DFT results

Crystal	Space group	Case	Method	Computed band gap [eV]	expt.
FeNiTe	#164	-	HSE06+D3(BJ)	0.00	-
BaCrO4	#88	-	HSE	3.90	BaCrO4 (Pnma): band gap 2.63 eV
Ta7Pt6	#166	uniaxial strain ε = -1.5% along [11-20]	HSE	0.00	-
BeTiIrGa	#216	-	SCAN	0.84	-
Hf2Ni3CuAl2	#156	pressure: 9 GPa	HSE	0.00	-
RhAgP2O8	#12	(001) plane strained biaxially by +1%	GGA-PBEsol	0.00	-
MoF6	#229	pressure: 6 GPa	GW (G₀W₀@PBE)	8.07	-
Ca2NiGa3Al4	#115	-	HSE	0.00	-
BaSrO4	#12	pressure: 8 GPa	GW (G₀W₀@HSE06)	5.10	-
Ga2AlP3	#8	-	HSE06@PBE	2.20	-
Xe	#166	pressure: 4 GPa	r²SCAN+rVV10	7.05	Xe (solid) at ambient pressure: band gap 9.28 eV (ionization to conduction band bottom)
Ta2IrAl3	#194	pressure: 8 GPa	AM05	0.00	-